{"formula": "BaSrZn2Ge2", "sg": "P-6m2", "case": "neutral Ge interstitial, 24-atom cell, from the pure elements", "xc": "WC", "remark": "doubtful: it includes the strain energy of another functional's geometry", "formation energy [eV]": 0.87}
{"formula": "TiMoCN", "sg": "P3m1, No. 156", "case": "neutral missing molybdenum atom (VMo) (next to 3 C and 3 N), 32-atom cell, from the pure elements", "xc": "DFT-PBEsol", "formation energy [eV]": 5.29}